Computed values

With HSE06@PBE, we obtain for the (010) surface of Al2B3P5 (Cm) (6.8 Å film) an ionization energy of 5.89 eV. With DFT-PBE, we obtain for cobalt incorporated on the iron sublattice in cubic Laves phase Fe2Hf (on 1 of 16 sublattice sites) a mean density of states in a window of roughly ±0.4 eV centred on EF of 0.829 states/eV per atom, a spin polarization near EF of -15.11 %, a total spin magnetic moment of the cell of 25.69 μB and a largest local spin magnetic moment μ_spin of 1.941 μB. Calculations on an ultrathin sheet of C (Fmmm) (layer count 2) with optB88-vdW yield an energy of cleavage of 0.47 J/m2. With PET-OMat-S (machine-learned potential), we obtain for Al8Cd2PtNi (P2/m) an isotropic aggregate VS of 2.347 km/s and a θD from the mean sound velocity of 295.9 K. With DFT-PBEsol, we obtain for a (110)-oriented surface of Pd4Pt2GeSi2 (Amm2) (slab thickness = 6.9 Å) (remark: doubtful: it includes the strain energy of another functional's geometry) an E_surf of 1.76 J/m2. With MEAM (force field), we obtain for Fe3Mn (R-3m) a V/N of 11.9 Å3/atom. With PBE+D3(BJ), we obtain for lead incorporated on the gallium sublattice (site 2 of 3) in ordered In0.25Ga0.75Se (P3m1) (on 1 of 12 sublattice sites) an a of 3.877 angstrom, a c-axis length of 16.28 angstrom, an average distance from the dopant site to its 4 nearest neighbors of 2.769 angstrom and a ΔV_atom/V_atom of 2.268 %. With HSE06@PBE, we obtain for a (100)-oriented surface of tetragonal GeO2 (slab thickness = 8.9 Å) an ionization energy of 9.87 eV.